First-principles data

a 4-layer stack of MoS2 in AbA BcB CbC AcA stacking (sites lettered from the bottom, anions in capitals) was studied in DFT-LDA (remark: not checked against measurements), where its valence band maximum with respect to the top-surface vacuum level equals -5.385 eV and its conduction band edge E_c relative to the vacuum level on the upper side equals -4.524 eV.